Calculated properties

Task: estimate the r2SCAN+rVV10 result for SbH [C2/m].
Answer: valence-band density-of-states effective mass 1.9 m₀, valence band effective density of states Nv at 300 K 6.5e+19 per cm³ and energy offset between the first and second valence bands 0.00 eV

Q: What does r2SCAN+rVV10 give for NaAgCl4 [P21/c]?
A: The valence-band density-of-states effective mass is 4.0 m₀, the valence band effective density of states Nv at 300 K is 2e+20 per cm³ and the energy offset between the first and second valence bands is 0.00 eV.

Task: estimate the r2SCAN+rVV10 result for Br2CaN2 [C2/m].
Answer: valence-band density-of-states effective mass 13 m₀, valence band effective density of states Nv at 300 K 1.2e+21 per cm³ and energy offset between the first and second valence bands 0.00 eV

Task: estimate the r2SCAN+rVV10 result for Ga2Te3 [C2/m].
Answer: valence-band density-of-states effective mass 2.4 m₀, valence band effective density of states Nv at 300 K 9.4e+19 per cm³ and energy offset between the first and second valence bands 0.00 eV

Task: estimate the r2SCAN+rVV10 result for FGaTe [Pnnm].
Answer: valence-band density-of-states effective mass 2.4 m₀, valence band effective density of states Nv at 300 K 9.3e+19 per cm³ and energy offset between the first and second valence bands 0.00 eV

Task: estimate the r2SCAN+rVV10 result for SrCl2·2H2O [C2/c].
Answer: valence-band density-of-states effective mass 3.5 m₀, valence band effective density of states Nv at 300 K 1.6e+20 per cm³ and energy offset between the first and second valence bands 0.19 eV

Q: What does r2SCAN+rVV10 give for AtBrMg [C2/m]?
A: The valence-band density-of-states effective mass is 2.9 m₀, the valence band effective density of states Nv at 300 K is 1.2e+20 per cm³ and the energy offset between the first and second valence bands is 0.33 eV.

Q: What does r2SCAN+rVV10 give for I3La [Cmcm]?
A: The valence-band density-of-states effective mass is 0.95 m₀, the valence band effective density of states Nv at 300 K is 2.3e+19 per cm³ and the energy offset between the first and second valence bands is 0.33 eV.

Q: What does r²SCAN give for Br4O3Pr4 [Pmm2]?
A: The valence-band density-of-states effective mass is 5.6 m₀ and the valence band effective density of states Nv at 300 K is 3.3e+20 per cm³.

Q: What does r2SCAN+rVV10 give for plumboselite (O5Pb3Se)?
A: The valence-band density-of-states effective mass is 2.5 m₀, the valence band effective density of states Nv at 300 K is 1e+20 per cm³ and the energy offset between the first and second valence bands is 0.32 eV.

Q: What does r2SCAN+rVV10 give for Br2S2TbTm [Pmm2]?
A: The valence-band density-of-states effective mass is 1.2 m₀, the valence band effective density of states Nv at 300 K is 3.4e+19 per cm³ and the energy offset between the first and second valence bands is 0.02 eV.

Q: What does r2SCAN+rVV10 give for Al(SH)S [Cmc21]?
A: The valence-band density-of-states effective mass is 1.7 m₀, the valence band effective density of states Nv at 300 K is 5.5e+19 per cm³ and the energy offset between the first and second valence bands is 0.63 eV.

Task: estimate the r2SCAN+rVV10 result for struvite-type TlMgAsO4·6H2O.
Answer: valence-band density-of-states effective mass 13 m₀, valence band effective density of states Nv at 300 K 1.2e+21 per cm³ and energy offset between the first and second valence bands 0.00 eV

Q: What does r2SCAN+rVV10 give for HfS4Te [P2/m]?
A: The valence-band density-of-states effective mass is 0.69 m₀, the valence band effective density of states Nv at 300 K is 1.4e+19 per cm³ and the energy offset between the first and second valence bands is 0.63 eV.

Task: estimate the r2SCAN+U+rVV10 result for Br6Cl2Fe2In [P1].
Answer: valence-band density-of-states effective mass 6.8 m₀, valence band effective density of states Nv at 300 K 4.5e+20 per cm³ and separation of the two highest valence bands in the VBM spin channel 0.52 eV

Q: What does r2SCAN+rVV10 give for Cl4F3In5 [C2/m]?
A: The valence-band density-of-states effective mass is 1.1 m₀, the valence band effective density of states Nv at 300 K is 2.8e+19 per cm³ and the energy offset between the first and second valence bands is 0.65 eV.

Task: estimate the r2SCAN+rVV10 result for Br2ClLu [C2].
Answer: valence-band density-of-states effective mass 2.2 m₀, valence band effective density of states Nv at 300 K 8.2e+19 per cm³ and energy offset between the first and second valence bands 0.13 eV

Q: What does r2SCAN+rVV10 give for InSiTe3 [C2/m]?
A: The valence-band density-of-states effective mass is 1.1 m₀, the valence band effective density of states Nv at 300 K is 3e+19 per cm³ and the energy offset between the first and second valence bands is 0.04 eV.

Q: What does r2SCAN+U+rVV10 give for CoO2 [C2/m]?
A: The valence-band density-of-states effective mass is 4.1 m₀, the valence band effective density of states Nv at 300 K is 2.1e+20 per cm³ and the separation of the two highest valence bands in the VBM spin channel is 0.14 eV.

Task: estimate the r2SCAN+rVV10 result for Au2O7Se2 [Pba2].
Answer: valence-band density-of-states effective mass 23 m₀, valence band effective density of states Nv at 300 K 2.8e+21 per cm³ and energy offset between the first and second valence bands 0.00 eV

Q: What does r2SCAN+rVV10 give for Br2CdSe6 [C2/m]?
A: The valence-band density-of-states effective mass is 4.6 m₀, the valence band effective density of states Nv at 300 K is 2.4e+20 per cm³ and the energy offset between the first and second valence bands is 0.33 eV.

Task: estimate the r²SCAN result for F7HfIn3 [Cm].
Answer: valence-band density-of-states effective mass 3.8 m₀, valence band effective density of states Nv at 300 K 1.9e+20 per cm³ and energy offset between the first and second valence bands 0.29 eV

Q: What does r2SCAN+rVV10 give for H4O6P2Sr [P-1]?
A: The valence-band density-of-states effective mass is 12 m₀, the valence band effective density of states Nv at 300 K is 1.1e+21 per cm³ and the energy offset between the first and second valence bands is 0.00 eV.

Q: What does r2SCAN+U+rVV10 give for Cl2Co2O3Po [P21/m]?
A: The valence-band density-of-states effective mass is 5.5 m₀, the valence band effective density of states Nv at 300 K is 3.3e+20 per cm³ and the separation of the two highest valence bands in the VBM spin channel is 0.00 eV.

Task: estimate the r2SCAN+rVV10 result for GaSe2 [P-1].
Answer: valence-band density-of-states effective mass 5.1 m₀, valence band effective density of states Nv at 300 K 2.8e+20 per cm³ and energy offset between the first and second valence bands 0.96 eV

Task: estimate the r2SCAN+rVV10 result for NSbSe [P21/c].
Answer: valence-band density-of-states effective mass 2.6 m₀, valence band effective density of states Nv at 300 K 1.1e+20 per cm³ and energy offset between the first and second valence bands 0.00 eV

Task: estimate the r2SCAN+rVV10 result for I4InY [C2/m].
Answer: valence-band density-of-states effective mass 0.82 m₀, valence band effective density of states Nv at 300 K 1.8e+19 per cm³ and energy offset between the first and second valence bands 1.16 eV

Q: What does r2SCAN+rVV10 give for AlBrCl4Sb2Te2 [C2/c]?
A: The valence-band density-of-states effective mass is 1.4 m₀, the valence band effective density of states Nv at 300 K is 4.1e+19 per cm³ and the energy offset between the first and second valence bands is 0.42 eV.

Task: estimate the r2SCAN+rVV10 result for SSeSn2 [Pmn21].
Answer: valence-band density-of-states effective mass 1.2 m₀, valence band effective density of states Nv at 300 K 3.5e+19 per cm³ and energy offset between the first and second valence bands 0.00 eV

Q: What does r2SCAN+U+rVV10 give for Cl2Ni5O12Te4 [C2/c]?
A: The valence-band density-of-states effective mass is 9.0 m₀, the valence band effective density of states Nv at 300 K is 6.7e+20 per cm³ and the separation of the two highest valence bands in the VBM spin channel is 0.00 eV.

Q: What does r2SCAN+rVV10 give for S4TeZr [P2/m]?
A: The valence-band density-of-states effective mass is 0.46 m₀, the valence band effective density of states Nv at 300 K is 7.9e+18 per cm³ and the energy offset between the first and second valence bands is 0.65 eV.

Task: estimate the r2SCAN+rVV10 result for GePaSe3 [Pmc21].
Answer: valence-band density-of-states effective mass 2.1 m₀, valence band effective density of states Nv at 300 K 7.6e+19 per cm³ and separation of the two highest valence bands in the VBM spin channel 0.00 eV